First-principles data

## rock-salt SiC in Fm-3m
PET-OMAD-S (machine-learned potential) results
energy relative to the R3m structure: 658.0 meV/atom